DFT results

When Ge1 Pt1 Zr1 in Pnma (relaxed using the r2SCAN functional, b the shortest axis and c the longest) is calculated with r²SCAN + SOC (remark: its Fermi surface is small, so slight doping could change this greatly), the product ρλ of resistivity and mean free path (constant mean free path, along a) is 234 ×10⁻¹⁶ Ω m², the product ρλ of resistivity and mean free path (constant mean free path, along b) is 151 ×10⁻¹⁶ Ω m², the product ρλ of resistivity and mean free path (constant mean free path, along c) is 262 ×10⁻¹⁶ Ω m² and the product ρλ of resistivity and mean free path (constant mean free path, from the conductivity's mean over directions) is 204 ×10⁻¹⁶ Ω m².
When naldrettite (Pd2Sb) (r²SCAN meta-GGA geometry, axes labelled b, c, a from longest to shortest) is calculated with r²SCAN + SOC, the product ρλ of resistivity and mean free path (constant mean free path, along a) is 25.7 ×10⁻¹⁶ Ω m², the product ρλ of resistivity and mean free path (constant mean free path, along b) is 28.7 ×10⁻¹⁶ Ω m², the product ρλ of resistivity and mean free path (constant mean free path, along c) is 31.2 ×10⁻¹⁶ Ω m² and the product ρλ of resistivity and mean free path (constant mean free path, from the conductivity's mean over directions) is 28.4 ×10⁻¹⁶ Ω m².
When In1 Ni1 Y1 in P-62m (DFT-r2SCAN optimised crystal structure) is calculated with GGA-PBEsol, the product ρλ of resistivity and mean free path (constant mean free path, along a) is 18.9 ×10⁻¹⁶ Ω m², the product ρλ of resistivity and mean free path (constant mean free path, along c) is 9.30 ×10⁻¹⁶ Ω m² and the product ρλ of resistivity and mean free path (constant mean free path, from the conductivity's mean over directions) is 14.1 ×10⁻¹⁶ Ω m².
When Sn1 Sr1 in Cmcm (DFT-r2SCAN optimised structure, c0 < a0 < b0) is calculated with LAK, the product ρλ of resistivity and mean free path (constant mean free path, along a) is 44.8 ×10⁻¹⁶ Ω m², the product ρλ of resistivity and mean free path (constant mean free path, along b) is 84.5 ×10⁻¹⁶ Ω m², the product ρλ of resistivity and mean free path (constant mean free path, along c) is 30.1 ×10⁻¹⁶ Ω m² and the product ρλ of resistivity and mean free path (constant mean free path, from the conductivity's mean over directions) is 44.5 ×10⁻¹⁶ Ω m².
When ScRh6P4 in P-6 (r2SCAN structure) is calculated with LAK, the product ρλ of resistivity and mean free path (constant mean free path, along a) is 63.5 ×10⁻¹⁶ Ω m², the product ρλ of resistivity and mean free path (constant mean free path, along c) is 16.1 ×10⁻¹⁶ Ω m² and the product ρλ of resistivity and mean free path (constant mean free path, from the conductivity's mean over directions) is 32.1 ×10⁻¹⁶ Ω m².
We ran HSE on Al1 N3 Ti4 in P63/mmc (DFT-r2SCAN optimised crystal structure) and found that its product ρλ of resistivity and mean free path (constant mean free path, along a) is 52.6 ×10⁻¹⁶ Ω m², its product ρλ of resistivity and mean free path (constant mean free path, along c) is 51.9 ×10⁻¹⁶ Ω m² and its product ρλ of resistivity and mean free path (constant mean free path, from the conductivity's mean over directions) is 52.4 ×10⁻¹⁶ Ω m².
We ran LAK on CaPdSn2 in Cmcm (r2SCAN structure, axes a < c < b) and found that its product ρλ of resistivity and mean free path (constant mean free path, along a) is 20.7 ×10⁻¹⁶ Ω m², its product ρλ of resistivity and mean free path (constant mean free path, along b) is 19.5 ×10⁻¹⁶ Ω m², its product ρλ of resistivity and mean free path (constant mean free path, along c) is 15.6 ×10⁻¹⁶ Ω m² and its product ρλ of resistivity and mean free path (constant mean free path, from the conductivity's mean over directions) is 18.3 ×10⁻¹⁶ Ω m².
When MgIn3 in Pm-3m (r2SCAN structure) is calculated with r²SCAN, the product ρλ of resistivity and mean free path (constant mean free path) is 9.69 ×10⁻¹⁶ Ω m².
We ran HSE on Ga9 Ni13 in C2/m (structure optimized with r2SCAN, axes chosen so that a > c > b) and found that its product ρλ of resistivity and mean free path (constant mean free path, from the conductivity's mean over directions) is 16.8 ×10⁻¹⁶ Ω m².
When Pb in Fm-3m is calculated with r²SCAN + SOC (remark: not checked against measurements; the phonons aren't converged; the lattice has imaginary phonons at 295 K in one or more functionals), the product ρλ of resistivity and mean free path (constant mean free path) is 8.63 ×10⁻¹⁶ Ω m².
We ran LAK on Al1 Ni1 Zr1 in P-62m (DFT-r2SCAN optimised crystal structure) and found that its product ρλ of resistivity and mean free path (constant mean free path, along a) is 125 ×10⁻¹⁶ Ω m², its product ρλ of resistivity and mean free path (constant mean free path, along c) is 9.09 ×10⁻¹⁶ Ω m² and its product ρλ of resistivity and mean free path (constant mean free path, from the conductivity's mean over directions) is 23.8 ×10⁻¹⁶ Ω m².
When Cu2 Li1 Si1 in Fm-3m (DFT-r2SCAN optimised crystal structure) is calculated with r²SCAN, the product ρλ of resistivity and mean free path (constant mean free path) is 9.13 ×10⁻¹⁶ Ω m².
We ran r²SCAN + SOC on Bi2Te3-type In2Te3 (DFT-r2SCAN optimised crystal structure) (remark: without dispersion, so weakly bound layers or chains may lie too far apart) and found that its product ρλ of resistivity and mean free path (constant mean free path, along a) is 83.4 ×10⁻¹⁶ Ω m², its product ρλ of resistivity and mean free path (constant mean free path, along c) is 35.2 ×10⁻¹⁶ Ω m² and its product ρλ of resistivity and mean free path (constant mean free path, from the conductivity's mean over directions) is 57.3 ×10⁻¹⁶ Ω m².
When Rh5Ge3 in Pbam (r2SCAN structure, axes c < a < b) is calculated with HSE, the product ρλ of resistivity and mean free path (constant mean free path, along a) is 18.2 ×10⁻¹⁶ Ω m², the product ρλ of resistivity and mean free path (constant mean free path, along b) is 30.0 ×10⁻¹⁶ Ω m², the product ρλ of resistivity and mean free path (constant mean free path, along c) is 17.5 ×10⁻¹⁶ Ω m² and the product ρλ of resistivity and mean free path (constant mean free path, from the conductivity's mean over directions) is 20.7 ×10⁻¹⁶ Ω m².
We ran LAK on Al2 Pt3 Sr1 in P6/mmm (remark: not checked against measurements; the lattice has imaginary phonons at 295 K in one or more functionals) and found that its product ρλ of resistivity and mean free path (constant mean free path, along a) is 34.7 ×10⁻¹⁶ Ω m², its product ρλ of resistivity and mean free path (constant mean free path, along c) is 7.22 ×10⁻¹⁶ Ω m² and its product ρλ of resistivity and mean free path (constant mean free path, averaged over directions) is 15.3 ×10⁻¹⁶ Ω m².
When Y3Rh2Si3 in Cmcm (r2SCAN structure, axes a < b < c) is calculated with r²SCAN + SOC, the product ρλ of resistivity and mean free path (constant mean free path, along a) is 19.7 ×10⁻¹⁶ Ω m², the product ρλ of resistivity and mean free path (constant mean free path, along b) is 33.8 ×10⁻¹⁶ Ω m², the product ρλ of resistivity and mean free path (constant mean free path, along c) is 42.3 ×10⁻¹⁶ Ω m² and the product ρλ of resistivity and mean free path (constant mean free path, from the conductivity's mean over directions) is 28.9 ×10⁻¹⁶ Ω m².